Simulation summary

When a parallel bilayer of CaI2 midway between AbC AbC and AbC BcA stacking (sites lettered from the bottom, anions in capitals) is calculated with HSE06-D3(BJ) on r²SCAN+rVV10 geometries (remark: not checked against measurements; sensitive to the layer spacing, which this method didn't relax), the E − E(AbC AbC) is 27.91 meV per unit cell.
We ran HSE06 on the V_O–La_Zr center in zircon-type ZrSiO4 (in its lowest form at each charge) (remark: not checked against measurements) and found that its lowest eigenvalue of the elastic dipole tensor in charge state -1, with the Fermi level at the VBM (positive for lattice expansion) is 12.6 eV, its middle of the three eigenvalues of the elastic dipole P, charge state q = -1, Fermi level pinned at the VBM, P > 0 for expansion is 19.0 eV and its P_max(q = -1, E_F = E_VBM), largest eigenvalue of the elastic dipole tensor (positive = expansion) is 20.2 eV.
We ran LAK on r²SCAN geometries on a Zn atom (bonded to 4 O at 1.88 to 1.97 Å) in amorphous Ga-Zn-O with Ga:Zn = 1:2 (defect-free, quenched sample 6) (remark: such values missed their lab check; a learned potential made the glass) and found that its ⁶⁷Zn quadrupolar coupling constant C_Q is 16.2 MHz.
We ran RPBE+D4 on Cl dopant at the coincidence-site-lattice interface between Mo(110) and two stacked graphene sheets (one solute atom per 1.12 nm², matched at 16:22 surface cells, rotated by 6.2°, graphene strained by -0.1% and -2.6%) (remark: the same calculation in r2SCAN missed its lab check; an idealized interface, with no sites tried inside the graphene; a lower, rearranged form isn't counted; its dispersion energy is unsure; its electronic state is unsure) and found that its effect of solute on work of separation, per solute atom, Rice-Wang (positive = cohesion-enhancing, negative = embrittling), Mo-side fracture surface carrying the solute is -2.53 eV.
When MoO2I2(a) → MoOI2(a) + O(a) on the Mo(110) surface with a preadsorbed hydrogen density of 10.7 atoms/nm² (1.12 nm² cell) is calculated with harmonic transition-state theory on optB88-vdW//rev-vdW-DF2 (remark: the same calculation in rev-vdW-DF2 missed its lab check on clean surfaces' barriers; it may split as it lands; may be too fast, as any rise to the separated fragments isn't counted), the log10 of the rate constant of the forward reaction in s⁻¹ at 200 °C is 10.4, the log10 of the rate constant of the forward reaction in s⁻¹ at 300 °C is 10.8 and the log10 of the rate constant of the forward reaction in s⁻¹ at 400 °C is 11.1.
We ran HSE06 ΔSCF on HSE06+D3(BJ) geometries on a Se atom (bonded to 3 W at 2.50 Å; 3.5 Å from the defect's centre; 1.4 Å into the monolayer WSe2 from the other interface) at a Se vacancy (charge -1; spin moment 1 μB; 1.6 Å into the monolayer WSe2 from the interface) in a stack of a-HfO2/ML-WSe2 (remark: atoms' shifts narrowly missed their lab check; one small model of the interface; the mean of any spin-split line) and found that its ΔE_B(Se 3d) relative to the same atom in the defect-free system is -0.51 eV.
When a vacancy of W next to interstitial H in 2H-WS2 (P63/mmc) (2H polytype, at the measured lattice, charge 0, Cs symmetry, local vibrational mode: the 3rd highest of 3, a bend or wag of H across its bond to S) is calculated with r2SCAN, the wave number within the harmonic approximation is 672 cm-1, the harmonic vibrational frequency of the deuterated defect (H → D) is 493 cm-1 and the vibrational frequency in the harmonic approximation with one sulfur-32 atom 1.35 Å from the defect's hydrogen replaced by sulfur-34 is 672 cm-1.
We ran r²SCAN-D4/SMD//B3LYP-D4 on Sn–O bond cleavage in SnF3-OSn(OH)3 (a cluster model of SnO2) by HCl in aqueous solution (3 further explicit waters, etchant at 1 mol/L, its parts already together, a path on which the metal first binds the new group) (remark: this method missed its lab check; the change with temperature is unreliable; the metal has fewer neighbors than in many solids, so may react far more easily than its film; the metal may hold too few waters; ωB97M-V's barriers on metals are below measured ones; forms with a further bridge, which can be much lower, were left out) and found that its common logarithm of the transition-state theory (TST) rate per bond per second with 1 molar pre-associated etchant at 80 °C is 2.7.
When the Sc_Hf–C_O center in HfZrO4 (hafnium zirconium oxide) (Pc) (polar orthorhombic phase, Hf and Zr in alternate (001) planes, charge 0, spin 1/2, on the O site with 2 Hf and 1 Zr at a mean 2.11 Å, about C1 symmetry, nucleus: Hf with 6 O at 2.09 to 2.39 Å and 1 C at 2.23 Å, 2.23 Å from the atom with the most spin) is calculated with HSE06 (remark: this charge is never the stable one), the site spin magnetisation (Voronoi-cell integration) is 0.082 electrons, the PAW-sphere s spin population of the atom is 0.005 electrons, the PAW-sphere p spin population of the atom is 0.009 electrons and the d-projected spin magnetization within the atom's PAW sphere is 0.061 electrons.
When a near-interface N dangling bond back-bonded to three Ga atoms in Al2O3/Al0.25Ga0.75N(0001) (1.0 Å into the Al0.25Ga0.75N from interface 2, the N face, (000-1), of Al0.25Ga0.75N against Al2O3, total charge 0, reaction: N-H → bare N + H on a nearby anion) is calculated with r²SCAN + harmonic transition-state theory (remark: one path at one site in one model; only H's modes are counted; no tunnelling; not checked against measurements), the KIE (k_H/k_D) of the forward reaction at 125 °C is 4.0 and the KIE (k_H/k_D) of the forward reaction at 400 °C is 2.4.
We ran r2SCAN on V_Si near the interface of a pseudomorphic Si0.75Ge0.25 epilayer on Si(001) (3.4 Å into the Si from interface 1) (remark: one site in one model; a nearby site is lower; a lower state of another sort isn't counted; the same calculation in HSE06 missed its lab check) and found that its (0/-1) charge transition level above the VBM of Si0.75Ge0.25 is 0.27 eV.
We ran LAK on r²SCAN geometries on a Ga atom (bonded to 4 O; 3.87 Å from the defect) at interstitial H (charge -1; as a hydroxyl; nearest metals Zn at 2.5 Å, Ga at 2.5 Å, Zn at 2.6 Å, Ga at 2.7 Å and Zn at 2.8 Å) in amorphous 1:1:2 indium-gallium-zinc oxide (remark: such values missed their lab check; a learned potential made the glass; metals trap two of the electrons, and in HSE06 such forms are almost never as stable as charge +1; includes a lasting rearrangement of the glass; the sign means little, as η is near 1) and found that its C_Q(⁷¹Ga) is -8.3 MHz.
We ran r²SCAN+rVV10 on Cu_3/m-WO3(001) (clean surface) (lowest heaped or upright form) and found that its shortest Cu-Cu distance in the cluster is 2.26 Å, its nearest-neighbour distance to surface O is 1.83 Å, its Q_Bader of the cluster is 0.86 e, its Hirshfeld net spin population N↑ − N↓ of the cluster is 0.0 μB and its cluster–substrate binding energy excluding the relaxation of the detached cluster (positive = bound) is 4.65 eV.
We ran dielectric-dependent r²SCAN hybrid on r²SCAN geometries on Cd_B at the B core of the 90° Shockley partial dislocation in BAs (F-43m) (Burgers vector 1/6⟨112⟩, line along ⟨110⟩, glide plane (111), core structure: glide set, with the double-period reconstruction, one defect per 13.5 Å of line) (remark: the same calculation in r2SCAN missed its lab check in Si) and found that its dislocation binding energy with the Fermi level at the middle of the band gap, positive if attractive, defect charge -1 in the bulk and 0 at the dislocation core is 1.23 eV.
We ran RPBE//rev-vdW-DF2 on SiH2CH3 adsorbed on Si-terminated Mo3Si(110) precovered with 17.7 F per nm² (1.35 nm² cell) (remark: the same calculation in rev-vdW-DF2 missed its lab check on clean surfaces; the surface itself rearranges; the layer rearranges into a higher form than its reference, and a lower one may exist; an adsorbed state may be short-lived) and found that its formation energy referenced to gas-phase CH4, SiH4 and H2 is 2.11 eV and its change in adsorbate binding energy from the clean surface (positive = weakened, negative = strengthened) is 2.51 eV.
When the initial complex of WO(C2H5)F3 with Zn(C2H5)2 on the gas-phase ligand-exchange pathway to WO(C2H5)2F2 + Zn(C2H5)F (singlet) is calculated with ωB97X-D3(BJ), the molar entropy at 298 K and 1 bar referenced to the isolated reactants is -182.0 J/(mol K) and the Hirshfeld charge of the first reactant fragment is 0.04 e.
When a shorted capacitor of polar (Pca21) ZrO2 (001) between N-ended HfN(111) electrodes (8 cation planes thick, rock-salt HfN strained to fit the film, abrupt single-domain model, polarization counted from cubic fluorite) is calculated with r²SCAN+rVV10 (remark: not checked against measurements; an electrode reconstructed), the out-of-plane polarisation at the film centre normalised to the bulk value is 105 %.
When the metal atom (of those within 4 Å) whose 1s level changes most at an O vacancy (charge +2) in amorphous In-Ga-Zn oxide (In:Ga:Zn = 1:4:1) is calculated with r2SCAN (remark: such values missed their lab check; a learned potential made the glass; most sites include a lasting rearrangement of the glass), the magnitude of the ⁶⁷Zn quadrupole coupling constant C_Q, averaged over 8 sites where the metal is Zn is 34.4 MHz, the 8-site minimum of the magnitude of C_Q = eQV_zz/h for Zn-67 where the atom in question is Zn is 10.9 MHz, the greatest magnitude of C_Q = e²qQ/h for ⁶⁷Zn among 8 sites where the species is Zn is 50.5 MHz, the 1σ spread in the magnitude of C_Q(⁶⁷Zn) across 8 Zn sites is 14.4 MHz, the mean absolute ⁷¹Ga quadrupolar coupling constant C_Q over 21 sites where that atom is Ga is 24.7 MHz and the minimum absolute ⁷¹Ga quadrupolar coupling constant C_Q among 21 sites where that atom is Ga is 5.3 MHz.
We ran detailed balance with unit sticking on optB88-vdW//rev-vdW-DF2 on SiBr3CH3 adsorbed on Si-terminated HfSi(210) (axes b < c < a) (remark: the same calculation in rev-vdW-DF2 missed its lab check on binding energies) and found that its common logarithm of the desorption rate coefficient k_des in s⁻¹ at 200 °C is 7.1, its common logarithm of the desorption rate coefficient k_des in s⁻¹ at 300 °C is 8.7 and its common logarithm of the desorption rate coefficient k_des in s⁻¹ at 400 °C is 9.8.
When a Ge vacancy (charge -1; spin moment 1 μB; 3.5 Å into the Si0.5Ge0.5 from the interface; nearest its centre are Si at 1.9 Å, Si at 2.0 Å and Ge at 2.0 Å) in a stack of fully strained Si0.5Ge0.5 on Si(001) is calculated with PBEsol on HSE06 geometries (remark: atoms' shifts narrowly missed their lab check; one small model of the interface), the initial-state shift in the 2p binding energy of one silicon atom caused by the defect centered 4.4 Å away is -0.19 eV.
We ran r²SCAN on r²SCAN+rVV10 geometries on an F atom (in F5W; bonded to W, and to Zn of the surface) of the adsorbed product of the step WF6 → WF5* + F* on clean wz-ZnO(10-10) surface (coverage 0.75 per nm²) (remark: the product may have lower forms; less sure, as electrons probably drifted into a level that the hole pulls down) and found that its Bader charge of F with the core hole (hole charge included) is 0.00 e and its increase in the adsorbate's Bader electron population with the core hole (an overestimate of the charge transfer) is 0.25.
When the aqueous cleavage of the Si-O bond of Si(NH2)(OH)2-OSiH3 (a cluster model of silicon oxynitride) by HO2⁻ (keeping its O-O bond) (3 further explicit waters, etchant at 1 mol/L, associative path) is calculated with DLPNO-CCSD(T)/CBS//B3LYP-D4 plus ωB97M-V/SMD solvation (remark: this method missed its lab check; the change with temperature is unreliable), the log10 of the reaction rate per bond in 1/s from the Eyring equation at 80 °C with 1 M etchant is 4.4.
We ran B3LYP-D4/C-PCM on the first intermediate in the aqueous oxidation of the Ge-Si bond of Ge(OH)3-SiH3 (a cluster model of SiGe) by H2O2 with HF (3 further explicit waters, etchant at 1 mol/L, its parts already together, multistep oxidation; at this point: with the bond whole) and found that its Ge(central)–Si(leaving) bond length is 2.805 Å.
We ran r²SCAN molecular dynamics on one impact of a neutral 25 eV He atom on (2×1)-reconstructed silicon (100) surface with one bromine atom bonded to each dimer atom (incident along the normal, aimed at a point 0.1 Å from the highest Si atom, on a line that passes 0.77 Å from Br 2.1 Å above the top and 0.10 Å from Si at the top, slab at 0 K, depths below the host's highest atom, negative above it) (remark: the slab is thin for this impact; one trajectory, not a mean) and found that its depth of the impinging particle after 0.4 fs of simulation time is -5.07 Å, its depth of the impinging particle after 2.2 fs of simulation time is -4.42 Å, its depth of the impinging particle after 4.1 fs of simulation time is -3.77 Å, its depth of the impinging particle after 6.2 fs of simulation time is -3.13 Å, its depth of the impinging particle after 7.7 fs of simulation time is -2.77 Å and its depth of the impinging particle after 8.8 fs of simulation time is -2.58 Å.